Simulation summary

## amorphous phase of InGaZnO4 (3 K/ps quench), In atom (bonded to 5 O; 2.72 Å from the defect) at an O vacancy (charge +2; the missing O was bonded to 1 In, 1 Ga and 1 Zn; nearest metals Zn at 2.2 Å, Ga at 2.5 Å, In at 2.7 Å, Ga at 3.2 Å and In at 3.4 Å)
LAK on r²SCAN geometries results
remark: such values missed their lab check, which had only other elements; a learned potential made the glass
¹¹⁵In quadrupole coupling C_Q (eQV_zz/h): -457 MHz